Calculated properties

PBEsol on r2SCAN+rVV10 geometries gives an isolated slab with 8 metal-atom layers built from bulk non-polar Pbcn Hf0.5Zr0.5O2 in the (011) orientation (indices based on a 4.9 × 5.7 × 5.2 Å unit cell, layered Hf/Zr ordering, 3 adsorbed H2O per face, 38 Å² surface cell) (remark: not checked against measurements; sensitive to the arrangement of H) an absolute electrostatic potential energy difference between the vacuum regions on either side of the slab of 0.23 eV.